Simulation summary

r2SCAN+U gives CrMgO$_{4}$ in Cmcm (element: Li) an average Li intercalation voltage of 2.97 V and a specific capacity Q at full Li insertion of 182 mAh/g.
r2SCAN gives AlCrO3(AsO4) in P1 (element: Li) an average Li intercalation voltage of 3.87 V and a specific capacity Q at full Li insertion of 98 mAh/g.
r2SCAN+U+rVV10 predicts that MnO$_{7}$SV in P1 (element: Li) has an average Li intercalation voltage of 3.83 V and a specific capacity Q at full Li insertion of 104 mAh/g.
r2SCAN+U gives CoF4 in P21/c (element: Li) an average Li intercalation voltage of 6.63 V and a specific capacity Q at full Li insertion of 97 mAh/g.
r2SCAN+U gives CrMn$_{2}$O$_{6}$ in P-1 (element: Li) an average Li intercalation voltage of 3.65 V and a specific capacity Q at full Li insertion of 101 mAh/g.
r2SCAN+U+rVV10 predicts that V2O2(SO4)3 in C2 (element: Li) has an average Li intercalation voltage of 4.66 V and a specific capacity Q at full Li insertion of 62 mAh/g.
r2SCAN+U gives CoVO3(PO4) in P21 (element: Li) an average Li intercalation voltage of 5.48 V and a specific capacity Q at full Li insertion of 103 mAh/g.
r2SCAN predicts that CoCrO$_{7}$V in P1 (element: Li) has an average Li intercalation voltage of 4.00 V and a specific capacity Q at full Li insertion of 95 mAh/g.
r2SCAN+U predicts that CaCrF$_{6}$ in R-3 (element: Li) has an average Li intercalation voltage of 5.08 V and a specific capacity Q at full Li insertion of 126 mAh/g.
r2SCAN+U gives LiO$_{4}$V$_{2}$ in Fd-3m (element: Li) an average Li intercalation voltage of 2.40 V.
r2SCAN+U predicts that As$_{2}$CrO$_{7}$ in P1 (element: Li) has an average Li intercalation voltage of 5.00 V and a specific capacity Q at full Li insertion of 84 mAh/g.